{"formula": "BaN10Si7", "sg": "Pc, No. 7", "case": "point defect K_Ba, in the growth limit that most favours this defect", "xc": "r2SCAN with HSE06 band edges", "remark": "further charges may be stable", "formation energy with Fermi level in mid gap [eV]": 0.11}
{"formula": "BaY2O4 (barium yttrium oxide)", "sg": "Pnma, No. 62", "case": "electron self-trapping", "xc": "r2SCAN meta-GGA", "remark": "no self-trapped carrier was found", "trapping energy [eV]": 0.00}